Simulation summary

With r2SCAN+rVV10, we obtain for C(001) (diamond structure) with an Ag(111) overlayer a spacing of 2.08 Å.

When the interface of GaN with SiO2 is measured, the valence band offset is 3.2 eV (GaN's edge is the higher, PEALD SiO2, XPS). With r2SCAN with hybrid band edges, we obtain for GaN with a SiO2 overlayer (remark: a learned potential made the glass) a hole barrier of 2.934 eV.

Experiment gives CoSi2 on Si a Schottky barrier for electrons of 0.64 eV (film, (111) face, n-type, epitaxial single-crystal CoSi2, I-V) and a Schottky barrier for holes of 0.46 eV (film, p-type Si, epitaxial CoSi2). Calculations on CoSi2 on Si(110) with r2SCAN with HSE06 band edges yield an electron barrier of 0.55 eV and a hole barrier of 0.57 eV.

Calculations on the interface of Ti3SiC2(0001) on 4H-SiC(0001) with DFT-r2SCAN (remark: the cell has a built-in field; an idealized interface; this method failed its lab check on Si and Ge) yield an electron barrier of 1.03 eV and a hole barrier of 1.57 eV.